DFT results

We ran PBEsol ΔSCF on r2SCAN+rVV10 geometries on a C atom (in C10H10LaO3; bonded to H, O and 2 C; one of 2 alike) of the adsorbed product of the step O-La(C5H5)2* + O3 → O-La(C5H5)(C5H5O3)* (earlier: LaCp3 binds at O-H and loses Cp as CpH) on OH-terminated α-cristobalite SiO₂(101) bearing 4.9 single Si–OH groups per square nanometer (surface coverage 0.61 nm⁻²) (remark: not checked against measurements; the product may have lower forms; less sure, as electrons probably drifted into a level that the hole pulls down) and found that its core-level C 1s binding-energy shift (relative to C bonded to H, 2 C and La in gaseous LaCp3) is 1.60 eV.